Calculated properties

V5PdPt4 intermetallic [P4/mmm]
functional: r2SCAN
stiffness matrix element C11: 449 GPa
stiffness matrix element C12: 25.4 GPa
stiffness matrix element C13: 141 GPa
stiffness matrix element C33: 379 GPa
stiffness matrix element C44: 151 GPa
stiffness matrix element C66: 56.2 GPa

Ba2H3Br [P-3m1]
functional: r2SCAN
stiffness matrix element C11: 63.4 GPa
stiffness matrix element C12: 21.5 GPa
stiffness matrix element C13: 16.9 GPa
stiffness matrix element C33: 50.8 GPa
stiffness matrix element C44: 18.7 GPa
stiffness matrix element C14: 8.8 GPa

C12H19N3O2 [P-1]
functional: r2SCAN+rVV10
stiffness matrix element C44: 9.4 GPa
stiffness matrix element C55: 9.5 GPa
stiffness matrix element C66: 3.9 GPa
stiffness matrix element C14: 1.9 GPa
stiffness matrix element C15: -3.0 GPa
stiffness matrix element C16: -1.1 GPa

Ti6Ga2P (titanium gallium phosphide) [P-62m]
functional: r2SCAN
stiffness matrix element C11: 251 GPa
stiffness matrix element C12: 77.9 GPa
stiffness matrix element C13: 98.4 GPa
stiffness matrix element C33: 203 GPa
stiffness matrix element C44: 95.8 GPa

quadruple perovskite EuCu3Fe4O12
functional: r2SCAN+U
stiffness matrix element C11: 330 GPa
stiffness matrix element C12: 144 GPa
stiffness matrix element C44: 101 GPa

alpha-B6O
functional: r2SCAN
stiffness matrix element C11: 617 GPa
stiffness matrix element C12: 127 GPa
stiffness matrix element C13: 48.1 GPa
stiffness matrix element C33: 482 GPa
stiffness matrix element C44: 188 GPa
stiffness matrix element C14: 24.4 GPa

In2Se5 (indium selenide) [Cc]
functional: r2SCAN+rVV10
stiffness matrix element C46: -0.2 GPa

Nb2CoRh5 intermetallic [Amm2]
functional: r2SCAN
stiffness matrix element C11: 466 GPa
stiffness matrix element C12: 145 GPa
stiffness matrix element C13: 173 GPa
stiffness matrix element C22: 445 GPa
stiffness matrix element C23: 160 GPa
stiffness matrix element C33: 431 GPa

Cs2CuBr4 (cesium copper bromide) [Pnma]
functional: r2SCAN+rVV10
stiffness matrix element C11: 27.7 GPa
stiffness matrix element C12: 7.0 GPa
stiffness matrix element C13: 10.5 GPa
stiffness matrix element C22: 27.6 GPa
stiffness matrix element C23: 8.6 GPa
stiffness matrix element C33: 26.9 GPa

NaLiAs2S4 [P1]
functional: r2SCAN
stiffness matrix element C45: -0.5 GPa
stiffness matrix element C46: -0.2 GPa
stiffness matrix element C56: 0.4 GPa

ErZn2 intermetallic [Imma]
functional: r2SCAN
stiffness matrix element C44: 45.9 GPa
stiffness matrix element C55: 63.4 GPa
stiffness matrix element C66: 43.8 GPa

Ag2VSe4 [P-42m]
functional: r2SCAN+rVV10
stiffness matrix element C11: 58.9 GPa
stiffness matrix element C12: 9.4 GPa
stiffness matrix element C13: 11.5 GPa
stiffness matrix element C33: 29.0 GPa
stiffness matrix element C44: 3.1 GPa
stiffness matrix element C66: 2.1 GPa

MgNiAl9 intermetallic [P63/mmc]
functional: r2SCAN
stiffness matrix element C11: 115 GPa
stiffness matrix element C12: 65.7 GPa
stiffness matrix element C13: 52.2 GPa
stiffness matrix element C33: 154 GPa
stiffness matrix element C44: 45.4 GPa

TiNbS4 [C2/m]
functional: r2SCAN+rVV10
stiffness matrix element C44: 60.8 GPa
stiffness matrix element C55: 38.8 GPa
stiffness matrix element C66: 21.8 GPa
stiffness matrix element C15: -10.1 GPa
stiffness matrix element C25: -5.8 GPa
stiffness matrix element C35: -41.6 GPa

Zr3Pd2CuAl3 intermetallic [P-62m]
functional: r2SCAN
stiffness matrix element C11: 221 GPa
stiffness matrix element C12: 74.7 GPa
stiffness matrix element C13: 134 GPa
stiffness matrix element C33: 145 GPa
stiffness matrix element C44: 89.3 GPa

MnTi4N5 (manganese titanium nitride) [I4/m]
functional: r2SCAN
stiffness matrix element C16: -6.6 GPa

Sn3As2S6 [P-3]
functional: r2SCAN+rVV10
stiffness matrix element C15: -0.8 GPa

Pd2ZrSb (palladium zirconium antimonide) [P63/mmc]
functional: r2SCAN
stiffness matrix element C11: 220 GPa
stiffness matrix element C12: 157 GPa
stiffness matrix element C13: 104 GPa
stiffness matrix element C33: 189 GPa
stiffness matrix element C44: 43.1 GPa

double perovskite Sr2HoRuO6
functional: r2SCAN
stiffness matrix element C11: 239 GPa
stiffness matrix element C12: 132 GPa
stiffness matrix element C13: 95.7 GPa
stiffness matrix element C22: 241 GPa
stiffness matrix element C23: 80.7 GPa
stiffness matrix element C33: 288 GPa

LaCoRhGa2 intermetallic [P21/m]
functional: r2SCAN
stiffness matrix element C46: -4.0 GPa

TiRhPtCu [F-43m]
functional: r2SCAN
stiffness matrix element C11: 219 GPa
stiffness matrix element C12: 221 GPa
stiffness matrix element C44: 115 GPa

LaSnBi intermetallic [Cmcm]
functional: r2SCAN+rVV10
stiffness matrix element C44: 39.4 GPa
stiffness matrix element C55: 54.1 GPa
stiffness matrix element C66: 34.6 GPa

YSc2AlC (yttrium scandium aluminum carbide) [P4/mmm]
functional: r2SCAN
stiffness matrix element C11: 206 GPa
stiffness matrix element C12: 53.9 GPa
stiffness matrix element C13: 32.9 GPa
stiffness matrix element C33: 221 GPa
stiffness matrix element C44: 71.7 GPa
stiffness matrix element C66: 90.4 GPa

BaNiSn2 intermetallic [R-3m]
functional: r2SCAN
stiffness matrix element C11: 109 GPa
stiffness matrix element C12: 35.0 GPa
stiffness matrix element C13: 37.3 GPa
stiffness matrix element C33: 75.0 GPa
stiffness matrix element C44: 37.7 GPa
stiffness matrix element C14: 18.1 GPa

Co2O3 (cobalt oxide) [Pbcn]
functional: r2SCAN+U
stiffness matrix element C44: 222 GPa
stiffness matrix element C55: 149 GPa
stiffness matrix element C66: 165 GPa

La2CuAu intermetallic [Pmn21]
functional: r2SCAN
stiffness matrix element C44: 9.5 GPa
stiffness matrix element C55: 20.6 GPa
stiffness matrix element C66: 19.9 GPa

Fe2(PO4)Cl [C2/c]
functional: r2SCAN+U
stiffness matrix element C46: 3.0 GPa

La2AlTe (lanthanum aluminum telluride) [Cmcm]
functional: r2SCAN+rVV10
stiffness matrix element C11: 91.7 GPa
stiffness matrix element C12: 27.6 GPa
stiffness matrix element C13: 48.9 GPa
stiffness matrix element C22: 114 GPa
stiffness matrix element C23: 20.9 GPa
stiffness matrix element C33: 92.4 GPa

Mg3Rh3In intermetallic [R-3m]
functional: r2SCAN
stiffness matrix element C11: 208 GPa
stiffness matrix element C12: 79.2 GPa
stiffness matrix element C13: 69.7 GPa
stiffness matrix element C33: 174 GPa
stiffness matrix element C44: 61.8 GPa
stiffness matrix element C14: 6.3 GPa

YAu5 intermetallic [F-43m]
functional: r2SCAN
stiffness matrix element C11: 165 GPa
stiffness matrix element C12: 116 GPa
stiffness matrix element C44: 29.7 GPa

CsYbP2O7 [P21/c]
functional: r2SCAN
stiffness matrix element C44: 21.0 GPa
stiffness matrix element C55: 18.2 GPa
stiffness matrix element C66: 51.7 GPa
stiffness matrix element C15: 3.5 GPa
stiffness matrix element C25: 0.9 GPa
stiffness matrix element C35: 3.0 GPa

C12H2AgBr2N4 [P-1]
functional: r2SCAN+rVV10
stiffness matrix element C44: 20.4 GPa
stiffness matrix element C55: 5.0 GPa
stiffness matrix element C66: 8.7 GPa
stiffness matrix element C14: -0.4 GPa
stiffness matrix element C15: -2.8 GPa
stiffness matrix element C16: 0.2 GPa